Simulation summary

According to r2SCAN+rVV10, the reaction O-H* + Cr(acac)3 → O-Cr(acac)2* + Hacac (first ligand exchange) on α-cristobalite SiO2(101) with 4.9 single silanols per nm² (1.63 nm² cell) has a product-state bond length of the newly formed Cr–O bond of 1.87 Å.